First-principles data

Compound  Space group  Functional  Remark  ΔH_mix relative to AgInO2 (P63/mmc) and AgAlO2 (P63/mmc) [meV/atom]
trigonal Ag6Al5InO12  P-31m  HSEsol  doubtful: it includes the strain energy of another functional's geometry  29.29
trigonal Ag6AlIn5O12  P-31m  HSEsol  doubtful: it includes the strain energy of another functional's geometry  23.41